crystal	system	functional	remark	result
amorphous InGaZnO4 with a low mass density of 4.75 g cm⁻³	O atom (bonded to 1 In and 2 Zn at 1.86 to 2.00 Å), defect-free, melt-quenched sample 6	r2SCAN with semicore states	such values missed their lab check; a learned potential made the glass	¹⁷O C_Q 4.71 MHz
amorphous In-Zn-O with In:Zn = 1:1	O atom (bonded to 3 In and 1 Zn; 3.96 Å from the defect) at an O vacancy (charge +2; the missing O was bonded to 3 In and 2 Zn; nearest metals In at 2.0 Å, In at 2.4 Å, Zn at 2.5 Å, Zn at 2.7 Å and In at 2.7 Å)	LAK on r2SCAN geometries	such values missed their lab check; a learned potential made the glass	¹⁷O C_Q 3.23 MHz
amorphous In-Ga-Zn-O (In:Ga:Zn = 2:1:1)	O atom (bonded to 2 In, 1 Ga and 1 Zn; 2.93 Å from the defect) at an O vacancy (charge +2; the missing O was bonded to 2 In, 1 Ga and 1 Zn; nearest metals In at 2.1 Å, Zn at 2.4 Å, Ga at 2.4 Å, In at 2.7 Å and In at 3.5 Å)	r2SCAN	such values missed their lab check; a learned potential made the glass; the structure isn't a minimum in HSE06	¹⁷O C_Q -1.15 MHz; η (EFG) 0.51
amorphous In-Ga-Zn oxide (In:Ga:Zn = 1:3:6)	O atom (bonded to 2 In and 2 Zn; 2.89 Å from the defect) at an O vacancy (charge 0; the missing O was bonded to 1 In and 2 Zn; nearest metals Zn at 1.6 Å, Zn at 1.7 Å, In at 1.9 Å, Zn at 3.0 Å and Zn at 3.0 Å)	HSE06 on r2SCAN geometries	such values missed their lab check; a learned potential made the glass	¹⁷O C_Q -3.27 MHz